Calculated properties

GaCa3N3 (space group Cmcm) by DFT (r2SCAN) -> average volume per atom 15.8 Å³ per atom
Zn3Au2Ca (space group P6/mmm) by DFT (r2SCAN) -> average volume per atom 18.3 Å³ per atom
AgNH3I (space group P2_1/m) by r2SCAN+rVV10 -> average volume per atom 15.4 Å³ per atom
Ga3Mn4V2 (space group P-3m1) by DFT (r2SCAN) -> average volume per atom 14.1 Å³ per atom